DFT results

MoReTe4 (P-6m2, hexagonal)
functional: rVV10
remark: doubtful: the k-mesh, or the interpolation on it, may be too coarse
density of states at the Fermi level: 0.654 states/eV per atom
spin polarisation near the Fermi level: 31.52 %

hcp molybdenum
functional: optB88-vdW
density of states at the Fermi level: 1.299 states/eV per atom
mean Fermi velocity: 5.322 10⁵ m/s
energy relative to the bcc structure: 423.7 meV/atom

Au2BrI (Amm2, orthorhombic), +1% equibiaxial strain in (010)
functional: PBE+D3
density of states at the Fermi level: 0.088 states/eV per atom

TiSnSe4 (P2/m, monoclinic), using the ZrSnSe4 cell parameters
functional: LDA
density of states at the Fermi level: 0.310 states/eV per atom

VB (vanadium monoboride) (Fm-3m, cubic)
functional: PBEsol
density of states at the Fermi level: 0.263 states/eV per atom
mean Fermi velocity: 4.422 10⁵ m/s

IrSe2 (iridium diselenide) (P-3m1, trigonal), +2.4% equibiaxial strain in (0001)
functional: SCAN
density of states at the Fermi level: 0.613 states/eV per atom
mean Fermi velocity: 4.196 10⁵ m/s

Ba2AsVO6 (Amm2, orthorhombic)
functional: PBEsol
density of states at the Fermi level: 0.284 states/eV per atom
spin polarisation near the Fermi level: 84.29 %

PdNi (R-3m), +1.5% biaxial strain in the (0001) plane
functional: PBE
density of states at the Fermi level: 1.605 states/eV per atom
mean Fermi velocity: 2.845 10⁵ m/s
spin polarisation near the Fermi level: -82.25 %
largest spin moment on one atom: 0.865 μB
energy relative to the unstrained cell: 5.654 meV/atom
mean in-plane stress, positive in tension: 4.491 GPa

TiTa (Cmmm, orthorhombic)
functional: r2SCAN
density of states at the Fermi level: 1.701 states/eV per atom
mean Fermi velocity: 3.603 10⁵ m/s

InS (Fm-3m)
functional: WC
density of states at the Fermi level: 0.527 states/eV per atom
mean Fermi velocity: 7.544 10⁵ m/s

BAlAsSb (Pmm2)
functional: PBEsol
density of states at the Fermi level: 0.053 states/eV per atom
shear modulus (Hill average): 47.54 GPa
Young's modulus (Hill average): 119.2 GPa

IrCoSi2 (Pmn21)
functional: LAK
density of states at the Fermi level: 0.339 states/eV per atom

NiAs-type PtSn (P63/mmc), +1% uniaxial strain along [11-20]
functional: PBE
density of states at the Fermi level: 0.385 states/eV per atom
mean Fermi velocity: 9.420 10⁵ m/s
energy relative to the unstrained cell: 0.338 meV/atom
uniaxial stress, positive in tension: 0.531 GPa

WTaGeSi3 (P4mm, tetragonal), [100], [001] shear strain component = +4.5%
functional: PBEsol
density of states at the Fermi level: 0.225 states/eV per atom
energy relative to the unstrained cell: 17.94 meV/atom
shear stress: 8.920 GPa

VN (P4/nmm), at 8 GPa
functional: PBE
density of states at the Fermi level: 0.769 states/eV per atom
mean Fermi velocity: 4.501 10⁵ m/s

HfZrCN (P-6m2, hexagonal), -3% equibiaxial strain in (0001), other strain components zero
functional: PBE
density of states at the Fermi level: 0.250 states/eV per atom
energy relative to the unstrained cell: 45.29 meV/atom
mean in-plane stress, positive in tension: -20.35 GPa

Ag2CuSn (P21/m, monoclinic)
functional: revPBE+SOC
density of states at the Fermi level: 0.237 states/eV per atom

ZnSiPAs (R3m), -3% biaxial strain in the (0001) plane
functional: PBE
density of states at the Fermi level: 0.321 states/eV per atom
mean Fermi velocity: 4.767 10⁵ m/s
energy relative to the unstrained cell: 17.84 meV/atom
mean in-plane stress, positive in tension: -4.573 GPa

YGa3N4 (Cmmm, orthorhombic), using the YSc3N4 cell parameters
functional: r2SCAN
density of states at the Fermi level: 0.074 states/eV per atom

SmYO2F2 (R3m, rhombohedral)
functional: PBEsol
density of states at the Fermi level: 1.857 states/eV per atom
spin polarisation near the Fermi level: 100 %
largest spin moment on one atom: 4.920 μB

Ni2PdSn (Fm-3m)
functional: LDA
density of states at the Fermi level: 0.614 states/eV per atom
mean Fermi velocity: 5.618 10⁵ m/s

Au7Ag (Pmmm, orthorhombic), +1.5% strain along the [001] axis, no transverse cell relaxation
functional: r2SCAN
density of states at the Fermi level: 0.275 states/eV per atom

Cu7Al (P2/m, monoclinic)
functional: PBEsol
density of states at the Fermi level: 0.323 states/eV per atom

SnSeTe (P3m1, trigonal), at 2 gigapascals
functional: LDA
density of states at the Fermi level: 0.504 states/eV per atom
mean Fermi velocity: 8.016 10⁵ m/s